First-principles data

compound & symmetry & case & theory & result \\
\hline
monoclinic Fe3Ge4 (20-1) surface & C2/m, No. 12 & outermost layer Ge, subsurface Ge and Fe & r2SCAN & surface energy 1.1 J/m2 \\
scheelite-type WSrO4 (001) surface & - & outermost layer 2 O, subsurface SrW, from the bulk band edges & r2SCAN & electron affinity 2.6 eV \\